DFT results

r2SCAN gives a Zn atom (bonded to 5 O; 2.57 Å from the defect) at interstitial H (charge +1; as a hydroxyl; nearest metals In at 2.5 Å, In at 2.5 Å, Zn at 2.6 Å, In at 2.7 Å and In at 2.7 Å) in amorphous InGaZnO4 of low density (4.75 g/cm³) (remark: not checked against measurements; a learned potential made the glass; without the cell's charged background, about 0.2 eV higher per unit of positive charge; with the core hole its sign may differ) an initial-state Zn 1s core-level shift (CLS) from the mean Zn binding energy in the defect-free film of 0.31 eV and a defect-induced initial-state shift in the Zn 1s binding energy of the same atom of 0.34 eV.
r2SCAN predicts that a Zn atom (bonded to 3 O; to 4 O without the defect; 2.33 Å from the defect) at an O vacancy holding one H (charge +1; as H on metal; the missing O was bonded to 1 In and 3 Zn; nearest metals Zn at 1.9 Å, In at 2.1 Å, Zn at 2.3 Å, Zn at 2.8 Å and Zn at 3.2 Å) in amorphous In-Zn oxide (In:Zn = 1:3) (remark: not checked against measurements; a learned potential made the glass; without the cell's charged background, about 0.2 eV higher per unit of positive charge; with the core hole its sign may differ) has an initial-state Zn 1s core-level shift (CLS) from the mean Zn binding energy in the defect-free film of 0.79 eV and a defect-induced initial-state shift in the Zn 1s binding energy of the same atom of 0.71 eV.
r2SCAN gives a Zn atom (bonded to 4 O; to 5 O without the defect; 2.64 Å from the defect) at an O vacancy holding one H (charge +1; as H on metal; the missing O was bonded to 1 In and 3 Zn; nearest metals Zn at 1.9 Å, In at 1.9 Å, Zn at 2.1 Å, Zn at 2.6 Å and Zn at 3.3 Å) in a-In-Zn-O (cation ratio In:Zn = 1:1) (remark: not checked against measurements; a learned potential made the glass; without the cell's charged background, about 0.2 eV higher per unit of positive charge; with the core hole its sign may differ) an initial-state Zn 1s core-level shift (CLS) from the mean Zn binding energy in the defect-free film of 0.47 eV and a defect-induced initial-state shift in the Zn 1s binding energy of the same atom of 0.25 eV.